Computed values

Formula; Space group; Case; Method; Remark; Result
AlN; F-43m; in shear on (111) along [-1-12], other stresses relaxed; r2SCAN; -; "effective elastic constant of the slowest sound wave at shear strain γ = 14% 16.3 GPa; effective elastic constant of the slowest sound wave at shear strain γ = 17.5% 3.6 GPa"
TiAl; P4/mmm; L10 structure, under a constant hydrostatic tension of 2 GPa, in tension along [001], other stresses relaxed, stress and strain counted from the hydrostatic state; r2SCAN; past the first instability in r2SCAN; "stiffness of the softest long-wavelength acoustic mode at a tensile strain of 5% 21.3 GPa; stiffness of the softest long-wavelength acoustic mode at a tensile strain of 7.5% 14.0 GPa; stiffness of the softest long-wavelength acoustic mode at a tensile strain of 12.5% 6.6 GPa; stiffness of the softest long-wavelength acoustic mode at a tensile strain of 20% -1.7 GPa; stiffness of the softest long-wavelength acoustic mode at a tensile strain of 30% -15.9 GPa"
NiSi2; Fm-3m; fluorite-type structure, in tension along [110], other stresses relaxed; r2SCAN; past the first instability in r2SCAN; "stiffness of the softest long-wavelength acoustic mode at a tensile strain of 17.5% 26.1 GPa; stiffness of the softest long-wavelength acoustic mode at a tensile strain of 20% 22.7 GPa"
LiF; Fm-3m; in tension along [100], other stresses relaxed; r2SCAN; past the first instability in r2SCAN; "stiffness of the softest long-wavelength acoustic mode at a tensile strain of 10% 21.3 GPa; stiffness of the softest long-wavelength acoustic mode at a tensile strain of 15% 5.5 GPa"
CoSi2; Fm-3m; fluorite-type structure, in shear on (110) along [1-10], other stresses relaxed; r2SCAN; -; "effective elastic constant of the slowest sound wave at shear strain γ = 14% 26.5 GPa; effective elastic constant of the slowest sound wave at shear strain γ = 17.5% 10.9 GPa"
P; Cmce; black-phosphorus-type structure, axes a < c < b, in tension along [010], other stresses relaxed; r²SCAN+rVV10; past the first instability in r2SCAN+rVV10; "stiffness of the softest long-wavelength acoustic mode at a tensile strain of 7.5% -0.4 GPa; stiffness of the softest long-wavelength acoustic mode at a tensile strain of 10% -0.9 GPa"